Within PBEsol, Fe6GaGe in P4/mmm (-1.5% biaxial strain in the (001) plane) is found to have an elastic strain energy of 3.850 meV atom⁻¹ and an average in-plane normal stress (+ tensile, − compressive) of -3.634 GPa.

TaZrS2Te2 in P3m1 (uniaxial strain ∥ [1-100]: -3.6%, transverse dimensions constant) was studied in r2SCAN+D3(BJ), where its theoretical E_gap equals 0.00 eV.

Within LDA, C2H4N2Se2 in P21/c (under 2 GPa) is found to have a theoretical direct band gap of 1.516 eV.

Within PBEsol, Al12MoNb2 in Cm is found to have an E_form of -0.21 eV atom⁻¹.

NbFe4Rh in F-43m (spins parallel) was studied in SCAN+rVV10 (remark: doubtful), where its atomic volume equals 12.7 Å3/atom.

Within HSE06, Zn3IrTa4 in Pmmm is found to have a theoretical E_gap of 0.00 eV.

Within PBEsol, Ta2LaGe2 in I4/mmm is found to have an E_form of -0.56 eV atom⁻¹.

Within PBEsol, VTaGe in Imma ([100] axis strained uniaxially by -0.8%) is found to have a theoretical E_gap of 0.00 eV.

Within HSE06, MoMg2O5 in Cmcm (under 15 GPa) is found to have a theoretical direct band gap of 3.476 eV and a median of the optical transition energies of 6.869 eV.

Within PBEsol, Mn2InYO7 in Imma is found to have a lowest zone-center optical phonon frequency (negative if imaginary) of 38.25 1/cm.

AlAu6Pd in I4/mmm was studied in PBEsol, where its atomic volume equals 16.3 Å3/atom.

Within LDA+U, BaVF6 in R-3 is found to have a largest local magnetic moment (spin contribution) of 0.959 μB.